## NbW (Fd-3m), (111) slab, 14.8 Å film
HISS results
DOS near E_F (about ±0.2 eV): 0.694 states/eV per atom

## Pb2O3 (Pnma), (001) slab, 11.7 Å film
HSE results
mean nearest-neighbour (NN) spacing: 2.135 Å
height difference between the highest and lowest nuclei in the film: 11.11 Å
shortest nearest-neighbor distance: 2.020 Å